First-principles data

crystal & symmetry & functional & energy of formation [eV/atom] \\
\hline
Rh5Sn3 & Cmmm & DFT-r2SCAN & -0.40 \\
CsTlAg2Br4 & I222 & r²SCAN+rVV10 & -0.91 \\
Ba2 Np1 O6 Y1 & C2/m & r²SCAN+U & -3.48 \\
Be1 Li2 O4 Ti1 & I-4 & DFT-r2SCAN & -2.82 \\
Hg(IO3)2 & P21 & r²SCAN+rVV10 & -0.40 \\
RbNaCu2I4 & I222 & r²SCAN+rVV10 & -0.80 \\
K2Re3S6 & C2/c & DFT-r2SCAN & -0.95 \\
Ga3 Mg1 Pd1 & P2₁/c & DFT-r2SCAN & -0.30 \\
Ag2 Ir2 O7 & Fd-3m & DFT-r2SCAN & -0.60 \\
K1 Np1 Pt1 S3 & Cmcm & DFT-r2SCAN & -1.39 \\
Ge1 Pd1 Sr1 Zn2 & Imm2 & DFT-r2SCAN & -0.50 \\
C₆H₄F₃N & P2₁2₁2₁ & r²SCAN+rVV10 & -0.49 \\
Ce1 Na4 Np3 S8 & R-3m & DFT-r2SCAN & -1.97 \\
Br1 Se2 U1 & Cmcm & r²SCAN+rVV10 & -1.28 \\
Cu1 O5 Pd1 Sr2 & Cmc2₁ & r²SCAN+U & -1.78 \\
Ni4 P4 Zr5 & I4/m & DFT-r2SCAN & -1.12 \\
Hf1 Mg1 Mo1 O6 & P4₂nm & DFT-r2SCAN & -2.83 \\
Cu10 Sc1 Y1 & Pmmm & DFT-r2SCAN & -0.16 \\
Rb1 S8 Tl2 U3 & R3m & r²SCAN+rVV10 & -1.39 \\
Co2 Ge2 Ni1 & Pmma & DFT-r2SCAN & -0.12 \\
O1 Se2 Sn1 Y1 & P4/nmm & r²SCAN+rVV10 & -1.93 \\
O2 Pb1 Rb1 & P-1 & DFT-r2SCAN & -1.33 \\
CsCl-type VMn & - & DFT-r2SCAN & -0.22 \\
CuScSnSe3 & C2/m & DFT-r2SCAN & -0.92 \\